Computed values

| crystal | space group | theory | result |
|---|---|---|---|
| BPO4 | P2/c | G₀W₀@r2SCAN | offset of the lowest direct bandgap above the fundamental bandgap in one-shot GW before excitonic corrections 0.08 eV |
| KCu3Te2 | C2/m | r²SCAN | computed VBM–CBM gap 0.67 eV |